Simulation summary

crystal & space group & case & method & remark & result \\
\hline
tetragonal Ce₂MnN₂Cl₂ & I4/mmm & uniaxial ε_[001] = +3%, ε_⊥ = 0 & PBEsol & - & average nearest-neighbor distance 2.375 Å; min. N–1NN distance 1.866 Å; longest N bond length in the first coordination shell 1.866 Å \\
rhombohedral Sn₃S₂Se₄ & R3 & at 1.5 GPa & PBE+D3(BJ) & without LO-TO splitting & highest Γ-point phonon frequency 297 cm⁻¹ \\
LaCrAl4 & Pmma & - & PBE & - & maximum atom-resolved spin moment 2.140 Bohr magnetons \\
trigonal ordered CdS₀.₂₅Se₀.₂₅Te₀.₅ & P3m1 & P3m1 ordering, 10% unlike pairs & Stillinger-Weber (force field) & - & mean atomic volume 30 Å3/atom \\